Simulation summary

ScAgBaF6 (space group P-31c) was studied in r2SCAN shifted to the HSE06 gap, where its refractive index n (λ → ∞) equals 1.49, its optical dielectric constant equals 2.22, its index of refraction at 589 nm equals 1.50, its long-wavelength birefringence equals 0.010, its optical anisotropy Δn (589 nm) equals 0.011 and its V-number equals 73.
Cm2Ti2O5S2 (space group I4/mmm) was studied in r2SCAN shifted to the HSE06 gap, where its refractive index n (λ → ∞) equals 2.47, its optical dielectric constant equals 6.09, its index of refraction at 589 nm equals 2.62, its long-wavelength birefringence equals 0.004, its optical anisotropy Δn (589 nm) equals 0.012 and its direct absorption edge (α = 1 μm⁻¹) equals 2.75 eV.